First-principles data

compound & symmetry & functional & enthalpy of formation [eV per atom] \\
\hline
Co₄Ca₂B₄ON & No. 65 & HSE & -0.57 \\
strontium titanium aluminum oxide (Sr₂TiAlO₆) & No. 225 & SCAN & -3.27 \\
Sc₃AgIn₂ intermetallic & No. 123 & PET-OMat-S (machine-learned potential) & -0.40 \\
vanadium copper nitride (V₃CuN) & No. 221 & GGA-PBEsol & -0.54 \\